transition-state theory with Eckart tunneling on ωB97M-V//ωB97X-D3(BJ) run on B(CH3)3 + SiH2Cl2 → BCl(CH3)2 + SiH2ClCH3 (gas-phase ligand exchange) (remark: not checked against measurements) finished: high-pressure-limit log₁₀(reaction efficiency per collision) at 100 °C = -29.8, high-pressure-limit log₁₀(reaction efficiency per collision) at 200 °C = -24.7, high-pressure-limit log₁₀(reaction efficiency per collision) at 300 °C = -21.4, high-pressure-limit log₁₀(reaction efficiency per collision) at 400 °C = -19.0
transition-state theory with Eckart tunneling on ωB97M-V//ωB97X-D3(BJ) run on the gas-phase ligand exchange CuCl + Al(C2H5)3 → Cu(C2H5) + Al(C2H5)2Cl (remark: not checked against measurements; in ωB97M-V at 300 °C it's limited by collisions, so only an upper bound; overstated, as the saddle lies below the reactants; the pair may be trapped as a complex) finished: high-pressure-limit log₁₀(reaction efficiency per collision) at 100 °C = 0.0, high-pressure-limit log₁₀(reaction efficiency per collision) at 200 °C = 0.0, high-pressure-limit log₁₀(reaction efficiency per collision) at 300 °C = 0.0, high-pressure-limit log₁₀(reaction efficiency per collision) at 400 °C = 0.0
transition-state theory with Eckart tunneling on ωB97M-V//ωB97X-D3(BJ) run on gas-phase reaction Si(CH3)3(OCH3) + cyclo[NHSiH2NHSiH2] → Si(CH3)3(NHSiH2NHSiH2OCH3), second reactant: a molecular model of a silazane ring of two Si; surface modeled: silicon nitride (remark: not checked against measurements; a structure keeps a stray imaginary mode) finished: high-pressure-limit log₁₀(reaction efficiency per collision) at 100 °C = -14.6, high-pressure-limit log₁₀(reaction efficiency per collision) at 200 °C = -13.2, high-pressure-limit log₁₀(reaction efficiency per collision) at 300 °C = -12.2, high-pressure-limit log₁₀(reaction efficiency per collision) at 400 °C = -11.5
transition-state theory with Eckart tunneling on ωB97M-V//ωB97X-D3(BJ) run on gas-phase oxidative addition WCp2 + H2 → WH2Cp2 (remark: this method missed its lab check on rates; spin-contaminated; needs a change of spin, so may be far slower; may be far slower at low pressure; strong spin-orbit coupling is left out) finished: log10 of the fraction of collisions leading to reaction at 100 °C (singlet path, high-pressure limit) = -9.1, log10 of the fraction of collisions leading to reaction at 200 °C (singlet path, high-pressure limit) = -7.8, log10 of the fraction of collisions leading to reaction at 300 °C (singlet path, high-pressure limit) = -6.8, log10 of the fraction of collisions leading to reaction at 400 °C (singlet path, high-pressure limit) = -6.1
transition-state theory with Eckart tunneling on ωB97M-V//ωB97X-D3(BJ) run on gas-phase reaction HfCp2Cl2 + Si(OH)2(OSiH3)2 → Hf(OSi(OH)(OSiH3)2)Cp2Cl + HCl, second reactant: a molecular model of a geminal silanol; surface modeled: silica (remark: not checked against measurements; overstated, as the saddle lies below the reactants) finished: high-pressure-limit log₁₀(reaction efficiency per collision) at 100 °C = -6.9, high-pressure-limit log₁₀(reaction efficiency per collision) at 200 °C = -7.3, high-pressure-limit log₁₀(reaction efficiency per collision) at 300 °C = -7.6, high-pressure-limit log₁₀(reaction efficiency per collision) at 400 °C = -7.7
transition-state theory with Eckart tunneling on ωB97M-V//ωB97X-D3(BJ) run on gas-phase proton-transfer reaction MoF5 + HCl → MoClF4 + HF (remark: this method missed its lab check on rates) finished: high-pressure-limit log₁₀(reaction efficiency per collision) at 100 °C = -5.1, high-pressure-limit log₁₀(reaction efficiency per collision) at 200 °C = -4.9, high-pressure-limit log₁₀(reaction efficiency per collision) at 300 °C = -4.8, high-pressure-limit log₁₀(reaction efficiency per collision) at 400 °C = -4.6
transition-state theory with Eckart tunneling on ωB97M-V//ωB97X-D3(BJ) run on NbCl5 + AlH(CH3)2 → NbHCl4 + Al(CH3)2Cl (gas-phase ligand exchange) (remark: not checked against measurements; in ωB97M-V at 300 °C it's limited by collisions, so only an upper bound; overstated, as the saddle lies below the reactants) finished: high-pressure-limit log₁₀(reaction efficiency per collision) at 100 °C = 0.0, high-pressure-limit log₁₀(reaction efficiency per collision) at 200 °C = 0.0, high-pressure-limit log₁₀(reaction efficiency per collision) at 300 °C = 0.0, high-pressure-limit log₁₀(reaction efficiency per collision) at 400 °C = 0.0
transition-state theory with Eckart tunneling on ωB97M-V//ωB97X-D3(BJ) run on gas-phase reaction Al(CH3)3 + SiH(OSiH3)3 → Al(Si(OSiH3)3)(CH3)2 + CH4, second reactant: a molecular model of a hydride; surface modeled: silica (remark: not checked against measurements) finished: high-pressure-limit log₁₀(reaction efficiency per collision) at 100 °C = -25.4, high-pressure-limit log₁₀(reaction efficiency per collision) at 200 °C = -21.3, high-pressure-limit log₁₀(reaction efficiency per collision) at 300 °C = -18.5, high-pressure-limit log₁₀(reaction efficiency per collision) at 400 °C = -16.5
transition-state theory on rev-vdW-DF2//r²SCAN+rVV10 run on amorphous SiO2 with 4.1 OH per nm², reaction [C5H13O2Si]* + Ru(PhEt)(Et-chd) → [C5H13O2Si]Ru(PhEt)* + Et-chd (Ru(PhEt)(Et-chd) = (1-ethyl-1,4-cyclohexadiene)(ethylbenzene)ruthenium) at a full inhibitor layer of trimethoxy(propyl)silane (bound by Si(nPr)(OMe)3 + H* → SiC5H13O2* + CH4O; 2.8 per nm²), 1.45 nm² cell, gas at 10 Pa (remark: not checked against measurements; from a constrained structure, not a true saddle; one patch of a glass that a learned potential made; the constraint may raise the top; the slab has a lower form; the true top may be higher; with estimated vibrations) finished: log10 of the reaction probability per surface collision at 250 °C = -31.4
transition-state theory with Eckart tunneling on ωB97M-V//ωB97X-D3(BJ) run on protolysis reaction MoCl5(g) + (CH3)2NNH2(g) → Mo(CH3N(CH3)NH)Cl4(g) + HCl(g) (remark: this method missed its lab check on rates; overstated, as the saddle lies below the reactants) finished: high-pressure-limit log₁₀(reaction efficiency per collision) at 100 °C = -0.5, high-pressure-limit log₁₀(reaction efficiency per collision) at 200 °C = -1.7, high-pressure-limit log₁₀(reaction efficiency per collision) at 300 °C = -2.5, high-pressure-limit log₁₀(reaction efficiency per collision) at 400 °C = -3.1
transition-state theory on r²SCAN+rVV10 run on bare TiN(100) surface, reaction [C5H7O2]* + Zr(NMe2)4 → NMe2* + [C5H7O2]Zr(NMe2)3* (Zr(NMe2)4 = tetrakis(dimethylamido)zirconium) at a full inhibitor layer of acetylacetone (enol) (bound by Hacac → C5H7O2* + ½ H2; 3.4 per nm²), 1.78 nm² cell, gas at 10 Pa (remark: not checked against measurements; from a constrained structure, not a true saddle; with estimated vibrations) finished: log10 of the reaction probability per surface collision at 250 °C = -42.2
transition-state theory on HSE06-D3(BJ)//r²SCAN+rVV10 run on non-crystalline Ta2O5 with 4.7 surface OH groups per square nanometer, reaction O-H* + Hf(NEtMe)4 → O-Hf(NEtMe)3* + HNEtMe (Hf(NEtMe)4 = tetrakis(ethylmethylamido)hafnium), 1.27 nm² cell, gas at 10 Pa (remark: r2SCAN+rVV10 missed its lab check on sticking probabilities; an upper limit; no saddle was found; one patch of a glass that a learned potential made; the slab has a lower form) finished: log10 of the reaction probability per surface collision at 250 °C = 0.0